Calculated properties

At the revTPSS level, TaMn3Co4 (space group I4/mmm) shows a largest atomic moment of 2.65 μB, a magnetisation of 0.30 T and a size of the spin polarisation at Fermi level of 11 %.

At the r²SCAN level, MnFe3SiB4 (space group P42mc) shows a formation energy of -0.2 eV/atom.

At the r2SCAN+rVV10 level, monoclinic intermetallic Sc$_2$MnAlBi (space group P2$_1$/m) shows a net magnetic moment of 0.0 μB/atom.

According to r²SCAN, CrIr2Ag (space group P4/mmm) has a largest atomic moment of 3.13 μB, a magnetisation of 0.37 T, a size of the spin polarisation at Fermi level of 51 % and a lead of parallel spins over the best other order of 61 meV per magnetic atom.